{"formula": "BiVO4", "sg": "Pbcn", "case": "V on Bi's site", "xc": "HSE", "transition level above valence band (-1/-2) [eV]": 3.61, "transition level below conduction band (-1/-2) [eV]": 0.12}
{"formula": "orthoenstatite magnesium metasilicate", "case": "Al on the Si site (AlSi), 8c site (0.2, 0.03, 0.84)", "xc": "HSE", "transition level above valence band (0/-1) [eV]": 1.37, "transition level below conduction band (0/-1) [eV]": 5.39}
{"formula": "ZnWN2", "sg": "P63/mmc, No. 194", "case": "H interstitial (H_i)", "xc": "DD-RSH-CAM", "transition level above valence band (+1/0) [eV]": 0.84, "transition level below conduction band (+1/0) [eV]": 0.00}
{"formula": "SrCaZnP2", "sg": "Cmc21, No. 36", "case": "Li on the Zn site (LiZn)", "xc": "HSE", "transition level above valence band (0/-1) [eV]": 0.02, "transition level below conduction band (0/-1) [eV]": 0.98}
{"formula": "SrGeTeO6", "sg": "P312, No. 149", "case": "N on the O site (NO)", "xc": "DD-RSH-CAM", "transition level above valence band (+3/+2) [eV]": 1.77, "transition level below conduction band (+3/+2) [eV]": 5.41, "transition level above valence band (0/-1) [eV]": 4.75, "transition level below conduction band (0/-1) [eV]": 2.43}
{"formula": "Ga4SnSb2Se", "sg": "I-42m", "case": "Si on Ga's site", "xc": "r2SCAN+rVV10 with HSE06 band edges", "remark": "further charges may be stable", "transition level above valence band (+1/0) [eV]": 0.67, "transition level below conduction band (+1/0) [eV]": 0.00}
{"formula": "Ca2MgO3", "sg": "P-3m1", "case": "interstitial O", "xc": "r2SCAN with HSE06 band edges", "remark": "further charges may be stable", "transition level above valence band (+1/0) [eV]": 0.90, "transition level below conduction band (+1/0) [eV]": 4.83, "transition level above valence band (0/-2) [eV]": 3.52, "transition level below conduction band (0/-2) [eV]": 2.21}
{"formula": "La4Bi2S9", "sg": "Pnma, No. 62", "case": "S vacancy (VS), 4c site (0.5, 0.25, 0.61)", "xc": "HSE", "remark": "further charges may be stable", "transition level above valence band (+2/0) [eV]": 1.11, "transition level below conduction band (+2/0) [eV]": 0.60}
{"formula": "Ga2SiSe", "sg": "I-42d", "case": "Pm on Ga's site", "xc": "HSE", "remark": "4f levels left out", "transition level above valence band (+2/0) [eV]": 0.43, "transition level below conduction band (+2/0) [eV]": 1.33}
{"formula": "CaGa2Se4", "sg": "Fddd", "case": "Ga on Se's site, site 32h at 0.0 0.09 0.25", "xc": "r2SCAN with HSE06 band edges", "remark": "further charges may be stable", "transition level above valence band (+3/+2) [eV]": 0.35, "transition level below conduction band (+3/+2) [eV]": 2.69, "transition level above valence band (+2/+1) [eV]": 1.17, "transition level below conduction band (+2/+1) [eV]": 1.86, "transition level above valence band (+1/-1) [eV]": 1.66, "transition level below conduction band (+1/-1) [eV]": 1.37}
{"formula": "Ca2VO4Cl", "sg": "Pbcm, No. 57", "case": "O vacancy (Vac_O), at (0.46, 0.23, 0.62) on a 8e lattice site", "xc": "HSE", "remark": "further charges may be stable", "transition level above valence band (+2/+1) [eV]": 2.43, "transition level below conduction band (+2/+1) [eV]": 2.50, "transition level above valence band (+1/0) [eV]": 3.35, "transition level below conduction band (+1/0) [eV]": 1.58}
{"formula": "baddeleyite (zirconium dioxide)", "case": "Hf–Ga defect pair (HfZr–GaZr)", "xc": "HSE", "remark": "the host may rearrange around Ga_Zr–Hf_Zr(+1); the host may rearrange around Ga_Zr–Hf_Zr(+2)", "transition level above valence band (+2/+1) [eV]": 0.26, "transition level below conduction band (+2/+1) [eV]": 4.95}